Simulation summary

HfZrN (space group Pmn21), (100) surface, 4.9 Å film | r2SCAN meta-GGA | DOS near EF (about ±0.2 eV): 0.877 states/eV per atom
(1 0 0) ordered Sc₀.₅In₀.₅N surface (space group C2/m), 13.7 Å thick film | DFT (PBEsol) | average nearest-neighbor distance: 2.233 angstrom | vertical distance between the film's topmost and bottommost nuclei: 11.48 angstrom | shortest interatomic distance: 2.135 angstrom
AlNbN₂Br₂ (space group Pm), sheet, 1 layer thick | HSE06@PBE | calculated Eg^dir: 3.361 eV
Cu₄Al₃ intermetallic (space group C2/m), (1 0 0) facet, 4.2 Å thick film | DFT (PBEsol) | surface energy γ: 1.5 J/m2
PbGeSi₄ (space group P3m1), neutral Si monovacancy (site 2 of 4), 24 atoms/cell | TPSS | DOS near EF (about ±0.4 eV): 0.225 states/eV per atom
(0 0 1) rock-salt scandium bismuthide surface, 9.0 Å thick film | DFT (PBEsol) | DOS near EF (about ±0.2 eV): 0.218 states/eV per atom
InGaAl₄P₄As₂ (space group C2) | r2SCAN meta-GGA | volumetric mass density: 3.553 g cm⁻³ | average nearest-neighbor distance: 2.406 angstrom | a-axis length: 5.616 angstrom | b: 16.78 angstrom | c lattice constant: 5.616 angstrom | lattice angle β of the conventional cell: 90.11 deg
InGaNSb (space group R3m), neutral Ga-on-In antisite, 28-atom cell | revTPSS | DOS near EF (about ±0.4 eV): 0.246 states/eV per atom